Calculated properties

| Compound | Symmetry | System | Method | Result |
|---|---|---|---|---|
| trigonal K2GeF6 (potassium hexafluorogermanate) | No. 164 | point defect H_i, in the growth that favours it most | r2SCAN with HSE06 band edges | defect formation enthalpy with the Fermi energy at midgap 0.85 eV |
| orthorhombic EuGe2 (europium digermanide) | No. 65 | - | r2SCAN+U | θ_CW -67 K |